First-principles data

crystal  space group  system  method  remark  result
single Re adatom on the Cu(100) surface  -  -  DFT-PBEsol  the same calculation in r2SCAN+rVV10 missed its lab check on barriers; functionals disagree on its spin  E_d (hopping, easiest direction) 0.901 eV; activation energy for adatom exchange with a surface atom 0.530 eV
gas-phase reaction Ru(dmbd)(CO)2 + Si(NH2)4 → RuH(NHSi(NH2)3)(dmbd)(CO)2  -  second reactant: a molecular model of an amino group; surface modeled: silicon nitride; dmbd: 2,3-dimethylbutadiene  ωB97M-V//ωB97X-D3(BJ)  not checked against measurements; the new group bends back onto the metal, which a surface may not allow  enthalpy change from reactants to products at 298 K -31.0 kJ/mol; Gibbs free energy change for the reaction at 100 °C and 1 bar 38.6 kJ/mol; Gibbs free energy change for the reaction at 200 °C and 1 bar 58.3 kJ/mol; Gibbs free energy change for the reaction at 300 °C and 1 bar 78.1 kJ/mol; Gibbs free energy change for the reaction at 400 °C and 1 bar 97.9 kJ/mol
α-In2Se3-type single layer of AlInS2Se whose five atomic planes run S, Al, Se, In, S from the bottom up  -  the polar form is the one with its fourfold metal below, in a form with the polarity reversed, on its own relaxed lattice  DFT (LDA)  not checked against measurements  total-energy difference E − E(polar) -46.63 meV per 5-atom cell
molybdenum interstitial in amorphous Al3O3N  -  charge +4, Fermi level at mid-gap, mean over cells' lowest sites  DD-PBE0 on r²SCAN geometries  not checked against measurements; a learned potential made the glass; the glass settled further in some cells  solution energy with a gas-phase Mo atom as reference -1.36 eV
monoclinic HfO2  P2_1/c, #14  Cu(i)–S(O) complex, charge 0, spin 1/2, on the O site with 3 Hf at a mean 2.08 Å, about C1 symmetry, nucleus: Hf with 7 O at 2.08 to 2.28 Å and 1 Cu at 2.65 Å, 2.65 Å from the atom with the most spin  PBEsol on HSE06 geometries  hardly checked against measurements for such a metal; this charge is never the stable one; the orbital term is left out, and may be large; the isotropic part lacks core polarization  ¹⁷⁷Hf Fermi contact hyperfine interaction 26.7 MHz; ¹⁷⁷Hf anisotropic hyperfine parameter b (A∥ = a + 2b) 7.92 MHz
interstitial H in amorphous In-Sn-Zn oxide (In:Sn:Zn = 1:1:1)  -  150-atom sample no. 5, Fermi level at the conduction band minimum, against ½H2  HISS  a learned potential made the glass; not checked against measurements; includes a lasting rearrangement of the glass  formation energy E_f at the most favorable site for OH with two neighboring trapped electrons at charge -1 -0.67 eV
TiC  Fm-3m  O trapped at a vacancy of Ti, O next to 5 Ti and 2 C, host C displaced off the lattice sites, including the vacancy's formation, O taken from H2O with release of H2, removed Ti referred to the pure element  r²SCAN+rVV10 on rescaled r²SCAN geometries  not checked against measurements  E_sol (no ZPE) 3.87 eV; energy of solution corrected for zero-point vibrations using r2SCAN frequencies 3.65 eV
amorphous SiC:H dielectric whose H atomic fraction is 42% (represented by Si40C44H60)  -  reaction Si-CH3 + HBr → Si-Br + CH4 of one molecule with one Si-CH3 bond, at one 1.89 Å bond picked as typical, with the attacked Si bonded to 3 C and 1 Si, and the leaving C to 3 H and 1 Si at angles of 107°, 107° and 119° to the bond  PBE0-D3(BJ) on r²SCAN+rVV10 geometries  the same calculation in r2SCAN+rVV10 missed its lab check on reaction energies; the glass is a bond-switching model  ΔE_r (free gas + empty glass → reacted glass + free gaseous byproduct, < 0 if favorable) -1.28 eV
InP  -  Sr(In), charge -1, no free-carrier scattering, 1e20 defects/cm³  PBEsol (partly with r²SCAN force constants) + T-matrix and Boltzmann transport  the same calculation in r2SCAN missed its lab check on dopants that give free carriers; the defect's scattering is probably a little low  κ_L (300 K, boundary MFP 20 nm) 3.39 W m-1 K-1; κ_L (300 K, boundary MFP 100 nm) 6.65 W m-1 K-1; κ_L (300 K, boundary MFP 1000 nm) 11.0 W m-1 K-1
Al(CH3)3* → Al(CH3)2* + CH3* on F-precovered, Al-terminated Al3Ti(110) (15.0 F/nm²)  -  1.4 nm² cell  rev-vdW-DF2  this method missed its lab check on clean surfaces' barriers; the surface itself rearranges; the layer rearranges into a lower form than its reference; the layer has a lower arrangement that the search missed; the saddle has no imaginary mode on a rigid slab; may include a further rebuilding of the surface; the saddle is mainly another motion than the bond's breaking  transition-state energy relative to the separately adsorbed products 2.19 eV
H loss from Ru(C6H6)(chd)* to give Ru(cyclo[CCHCHCHCHCH])(chd)*, with H left adsorbed, on Ru(10-15) already covered by 5.9 adsorbed NH per nm²  -  1.69 nm² cell, chd: 1,3-cyclohexadiene  r²SCAN+rVV10//rev-vdW-DF2  the same calculation in rev-vdW-DF2 missed its lab check on clean surfaces' barriers; the layer rearranges into a higher form than its reference, and a lower one may exist; the search may have missed a lower arrangement of the layer  intrinsic activation energy of the surface step, from the adsorbed reactant 0.66 eV; transition-state energy relative to the gas-phase reactant -1.77 eV; transition-state energy relative to that on the clean surface, both referenced to the gas phase 2.67 eV
amorphous In-Zn-O with In:Zn = 1:3  -  O atom (bonded to 1 In and 3 Zn at 2.02 to 2.36 Å), defect-free, quenched sample 7  r²SCAN with semicore states  such values missed their lab check; a learned potential made the glass; the sign means little, as η is near 1  ¹⁷O quadrupole coupling constant (C_Q) 1.45 MHz
rutile SnO2  P42/mnm  Ta on Sn's site next to a vacancy of Sn, charge -2, spin 1/2, about C1 symmetry, nucleus: Sn with 6 O at 2.02 to 2.08 Å, 2.07 Å from the atom with the most spin  DFT-HSE06  -  N↑ − N↓ in the atom's Voronoi cell -0.007 electrons; atomic s spin population ρ_s (PAW sphere) -0.006 electrons; N_p↑ − N_p↓ in the atom's PAW sphere -0.008 electrons; f-orbital spin population in the atom's PAW sphere 0.003 electrons
aqueous cleavage of the Si-O bond of Si(OH)3-OH by water (helped by ethylenediamine)  -  3 further explicit waters, etchant at 1 mol/L, an alternative to the lowest path found, associative path  ωB97M-V/SMD//B3LYP-D4  this method missed its lab check  activation free energy at 25 °C (largest rise from the reactants or any earlier minimum) 52.1 kJ/mol
α-quartz SiO2  P3221  Al on Si's site next to S on O's site, charge +2, spin 1/2, about C1 symmetry, nucleus: Si with 3 O at 1.58 to 1.59 Å and 1 S at 2.35 Å, 2.35 Å from the atom with the most spin  PBEsol on HSE06 geometries  the isotropic part lacks core polarization  isotropic HFCC of ²⁹Si 18.5 MHz; anisotropic ²⁹Si hyperfine constant b (A∥ = a + 2b) 0.57 MHz
interfacial Cu in the Rh(111)/N-TaN(0001) coincidence interface (N-terminated TaN, WC structure type)  -  one solute atom per 1.00 nm², matched at 16:13 surface cells, rotated by 13.9°, TaN strained by 1.5% and 1.5%  DFT-PBEsol  the same calculation in r2SCAN missed its lab check; an idealized interface, with no sites tried inside the TaN; the fracture surfaces are metastable  change in ideal work of separation per segregant atom, Rice-Wang thermodynamic model, segregant on the Rh fracture surface (negative if embrittling) 0.12 eV
a regular Ga-O bond near the interface of SiO2 on the polar faces of GaN  -  0.0 Å into the GaN from interface 1, the Ga face, (0001), of GaN against SiO2, total charge 0, reaction: Ga-O + H2O → Ga-OH + H-O  HISS  one path at one site in one model; the end is hardly a minimum; not checked against measurements  energy of the transition state relative to the final state 0.02 eV; reaction energy, ΔE 0.15 eV
a-In–Ga–Zn–O with cation ratio In:Ga:Zn = 1:4:1  -  O atom (neighbours Ga at 1.86 Å (which has 5 O), Zn at 1.96 Å (4 O), Ga at 1.98 Å (5 O), Ga at 2.22 Å (4 O); 2.44 Å from the defect) at interstitial H (charge -1; as H on metal; nearest metals Ga at 1.6 Å, Zn at 2.4 Å, Ga at 2.8 Å, Zn at 2.9 Å and Ga at 3.0 Å)  LAK ΔSCF on r²SCAN geometries  not checked against measurements; a learned potential made the glass; usually not the lowest form at this charge; without the cell's charged background, about 0.2 eV higher per unit of positive charge  ΔBE(O 1s) relative to the O mean in the defect-free film 0.00 eV
antiparallel bilayer of GaSe-type AlS on HfS2 with its upper layer shifted 5/6 of the cell's long diagonal from AbC CbbC stacking  -  sites lettered from the bottom, anions in capitals, strained to a common lattice, AbC AccA is at 1/3  r²SCAN+rVV10  not checked against measurements  energy relative to AbC AccA stacking 41.54 meV per unit cell; vdW gap d_vdW (atomic plane to atomic plane) 3.482 angstrom; dipole potential step (upper vacuum relative to lower vacuum) 88.5 mV
Si(001) with an overlayer of Al2O3  -  Al atom (bonded to 3 O at 1.73 to 1.84 Å and 1 Al at 2.46 Å; 1.6 Å from the defect's centre; 7.2 Å into the amorphous Al2O3 from the other interface) at an O vacancy (charge 0; 6.7 Å into the amorphous Al2O3 from the interface) in a stack  PBEsol ΔSCF on HSE06 geometries  atoms' shifts narrowly missed their lab check; one small model of the interface; includes a wider rearrangement of the stack; the frozen core made Al's shifts 12% off in test molecules  Al 2p BE shift vs. the same atom without the defect -1.23 eV; initial-state component of the Al 2p CLS vs. the same atom in the defect-free cell -0.68 eV; final-state component of the Al 2p CLS vs. the same atom in the defect-free cell -0.55 eV
Si2N2O  Cmc21  P on Si's site next to P on Si's site, charge -2  DFT-r2SCAN  -  QTAIM charge of a single N atom 1.5 Å away from the defect centre -2.13 e; QTAIM charge of a single O atom 1.8 Å away from the defect centre -1.57 e; QTAIM charge of a single N atom 1.9 Å away from the defect centre -2.19 e; QTAIM charge of a single N atom 2.1 Å away from the defect centre -2.20 e; QTAIM charge of a single Si atom 2.5 Å away from the defect centre 3.13 e; QTAIM charge of a single Si atom 2.8 Å away from the defect centre 3.12 e
protolysis MoO2Br2 + CH3C(O)OH → MoO2(CH3C(O)O)Br + HBr (gas phase)  -  -  ωB97M-V//ωB97X-D3(BJ)  this method missed its lab check on activation energies  ΔH‡ (298 K, singlet path, vs. separated reactants) 26.6 kJ/mol
amorphous InGaZnO4  -  reaction In-O + H2 → In-H + H-O of one molecule with one In-O bond, at one 2.26 Å bond picked as typical, with the attacked In bonded to 6 O, and the leaving O to 2 Zn and 2 In at angles of 90°, 99° and 132° to the bond  r²SCAN+rVV10  not checked against measurements; a learned potential made the glass; the search is unsure in glasses with a metal  pre-reaction complex (PRC) formation energy from the free gas molecule and the empty glass host 0.86 eV
the reaction SiH4* + F* → SiH3* + HF* on Rh(111) precovered with 11.9 F per nm²  -  1.01 nm² cell  harmonic transition-state theory on r²SCAN+rVV10//rev-vdW-DF2  the same calculation in rev-vdW-DF2 missed its lab check on clean surfaces' barriers; an adsorbed state may be short-lived; a lower path, on which other bonds change too, may exist; the slab's lower magnetic state isn't used  lg(k_rev/s⁻¹) at 300 °C, site-normalised, unit coverages -7.1